Simulation summary

## AlIn$_2$PAs$_2$ in Imm2
DFT (PBEsol) results
longitudinal speed of sound in a polycrystal: 4.745 km/s
transverse speed of sound in a polycrystal: 2.595 km/s
elastic Debye temperature: 293.4 K